{"formula": "Zr4Rh3Ir", "sg": "I4/mmm", "xc": "r²SCAN", "stiffness matrix element C11 [GPa]": 225, "stiffness matrix element C12 [GPa]": 137, "stiffness matrix element C13 [GPa]": 157, "stiffness matrix element C33 [GPa]": 193, "stiffness matrix element C44 [GPa]": 41.8, "stiffness matrix element C66 [GPa]": 13.3}
{"formula": "Ag2SbTeSe4", "sg": "C2/c", "case": "Mössbauer signal from 121Sb nuclei", "xc": "r²SCAN", "Sb isomer shift relative to InSb [mm/s]": -7.10, "Sb quadrupole coupling constant [mm/s]": 0.98, "electric field gradient Vzz at Sb [×10²¹ V/m²]": -2.23, "(Vxx − Vyy)/Vzz at the Sb site": 0.56}
{"formula": "strontium tantalum nitride Sr2TaN3", "sg": "Cmcm", "xc": "r2SCAN shifted to the HSE06 gap", "theoretical offset of the absorption onset above the band gap [eV]": 0.20, "direct optical absorption onset E_onset at 10 μm⁻¹ [eV]": 2.76, "optical absorption coefficient for vertical transitions at a wavelength of 589 nm [per μm]": 1.2, "limiting efficiency of a 0.5-micrometre-thick solar cell based on the direct absorption spectrum [%]": 20.9}
{"formula": "Hf2IrPd intermetallic", "sg": "Cmcm", "xc": "r²SCAN", "mean ε2 over 800–2500 nm (interband only, no Drude term)": 34}